1. NaGeTe2 in P-1: DFT-r2SCAN lattice thermal conductivity in its best direction at 300 K by the Boltzmann equation in r2SCAN 1.36 W/(m K)
2. InAlSe2 in No. 140, (110) surface plane: DFT-r2SCAN ionization potential 4.99 eV
3. Ho5CuS4 in No. 12: DFT-r2SCAN density 8.02 g/cm³, energy above competing phases 18 meV/atom, states at Fermi level 0.40 per eV per atom
4. Mg3Nb6O11 in P-3m1: DFT-HSE06 formation energy -2.56 eV per atom